First-principles data

(101) surface of α-cristobalite SiO₂ with 4.9 F/nm², ligand transfer F* + WCl6 → Cl* + WFCl5, which hands Cl to a top Si atom (originally bonded to 3 O and 1 F), 1.63 nm² slab cell by r2SCAN+rVV10 → ZPE(TS) − ZPE(adsorbed state) 0.00 eV, ZPE correction to the transition-state energy (vs. separated reactants) 0.01 eV, change in zero-point energy on adsorption, before reaction 0.01 eV, ZPVE correction to ΔE_rxn (separated products relative to separated reactants) -0.01 eV